crystal  space group  system  theory  remark  result
PtAgCuZn  Pmm2, No. 25  (110) facet, 6.7 Å thick film  PBEsol  -  density of states within about 0.2 eV of the Fermi level 0.442 states/eV per atom
LaNiGa2  Cmmm  (100) surface, 8.5 Å film  PBE  -  density of states within about 0.2 eV of the Fermi level 0.979 states/eV per atom
Ti2GeSi3  C2  (100) surface, 8.4 Å film  r²SCAN  -  density of states within about 0.2 eV of the Fermi level 0.416 states/eV per atom
SrSnP  P4/nmm, No. 129  -  PBEsol  -  density of states within about 0.2 eV of the Fermi level 0.266 states/eV per atom
CoAgAs4  R-3m, No. 166  (11-20) facet, 6.3 Å thick film  PBE  -  density of states within about 0.2 eV of the Fermi level 0.497 states/eV per atom
ordered Ta0.25Nb0.75  -  slab model of the (110) surface, approx. thickness 12 Å, Au instead of the outermost Nb  PBE  -  density of states within about 0.2 eV of the Fermi level 1.038 states/eV per atom
VCo3  I4/mmm  (100) surface, 6.9 Å film  LDA  doubtful  density of states within about 0.2 eV of the Fermi level 1.435 states/eV per atom; spin polarisation near the Fermi level -26.03 %; largest spin moment on one atom 1.325 μB
ordered WGe0.5Si1.5  Amm2, No. 38  (010) facet, 9.1 Å thick film  PBE  -  density of states within about 0.2 eV of the Fermi level 0.521 states/eV per atom
PdNi3  Pmmm, No. 47  -  PBEsol  -  density of states within about 0.2 eV of the Fermi level 1.634 states/eV per atom; spin polarisation near the Fermi level -78.68 %; largest spin moment on one atom 0.743 μB
RuFe2Ni  P4/mmm, No. 123  (110) facet, 8.4 Å thick film  LDA  -  density of states within about 0.2 eV of the Fermi level 1.743 states/eV per atom; spin polarisation near the Fermi level -7.08 %; largest spin moment on one atom 2.774 μB
Ca2N  R-3m  -  LDA  -  density of states within about 0.2 eV of the Fermi level 0.306 states/eV per atom; mean Fermi velocity 4.554 10⁵ m/s
YLiSi  P-62m, No. 189  (10-10) facet, 18.0 Å thick film  PBEsol  doubtful  density of states within about 0.2 eV of the Fermi level 0.100 states/eV per atom
CoFe  -  (110) film, about 10 Å thick, with Pt for the outermost Fe  PBE  -  density of states within about 0.2 eV of the Fermi level 0.876 states/eV per atom; spin polarisation near the Fermi level -62.12 %; largest spin moment on one atom 2.783 μB
CaGa2  P63/mmc, No. 194  (10-10) facet, 11.5 Å thick film  LDA  doubtful: the cells may differ in a second way, such as a distortion that only some of them made, so their differences needn't come from the stated change  density of states within about 0.2 eV of the Fermi level 0.650 states/eV per atom
TiMoN  I-4m2, No. 119  (100) facet, 6.3 Å thick film  optB88-vdW  -  density of states within about 0.2 eV of the Fermi level 0.859 states/eV per atom
C54 titanium digermanide  -  (010) facet, 4.3 Å thick film  LDA  -  density of states within about 0.2 eV of the Fermi level 0.776 states/eV per atom
titanium monosilicide (TiSi)  Cmmm, No. 65  (100) facet, 7.2 Å thick film  r2SCAN+rVV10  -  density of states within about 0.2 eV of the Fermi level 0.620 states/eV per atom
Th  Fm-3m  (110) surface, 7.0 Å film  PBEsol  doubtful  density of states within about 0.2 eV of the Fermi level 1.509 states/eV per atom
beta-tungsten diphosphide  -  (100) facet, 9.5 Å thick film  PW91  -  density of states within about 0.2 eV of the Fermi level 0.583 states/eV per atom
Ag2CuSn  P21/m, No. 11  (010) facet, 9.1 Å thick film  r²SCAN  -  density of states within about 0.2 eV of the Fermi level 0.251 states/eV per atom
VPBr  P63mc, No. 186  freestanding sheet, 1L nanosheet  LDA  -  density of states within about 0.2 eV of the Fermi level 1.045 states/eV per atom; largest spin moment on one atom 0.045 μB
ordered Hf0.5Zr0.5N  R-3m, No. 166  (10-10) facet, 5.5 Å thick film  PBEsol  -  density of states within about 0.2 eV of the Fermi level 0.444 states/eV per atom
indium (In)  Fm-3m, No. 225  (001) facet, 9.6 Å thick film  PBE  -  density of states within about 0.2 eV of the Fermi level 0.469 states/eV per atom
molybdenum (Mo)  -  -  PBEsol  -  density of states within about 0.2 eV of the Fermi level 0.629 states/eV per atom; mean Fermi velocity 7.762 10⁵ m/s
nickel disilicide (NiSi2)  Fm-3m, No. 225  (111) facet, 6.3 Å thick film  LDA  -  density of states within about 0.2 eV of the Fermi level 0.462 states/eV per atom
CuZnSn  Fmmm  (110) surface, 9.1 Å film  PBE  -  density of states within about 0.2 eV of the Fermi level 0.382 states/eV per atom
B1 aluminum arsenide  -  -  PBEsol  -  density of states within about 0.2 eV of the Fermi level 0.396 states/eV per atom; mean Fermi velocity 7.587 10⁵ m/s
Pb3Si2C  I-4m2, No. 119  (100) facet, 6.2 Å thick film  LDA  -  density of states within about 0.2 eV of the Fermi level 0.420 states/eV per atom
alpha-AgF2  Pbca  sheet, 1 layer  r2SCAN+D3(BJ)  -  density of states within about 0.2 eV of the Fermi level 0.774 states/eV per atom
tantalum dioxide (TaO2)  I41/amd, No. 141  (110) facet, 7.1 Å thick film  rev-vdW-DF2  -  density of states within about 0.2 eV of the Fermi level 0.147 states/eV per atom
Fe2Co3Al  P4/mmm, No. 123  -  LDA  -  density of states within about 0.2 eV of the Fermi level 0.387 states/eV per atom; spin polarisation near the Fermi level -10.12 %; largest spin moment on one atom 2.908 μB
tetragonal cesium superoxide  -  (100) facet, 4.5 Å thick film  PBE+D3  -  density of states within about 0.2 eV of the Fermi level 2.144 states/eV per atom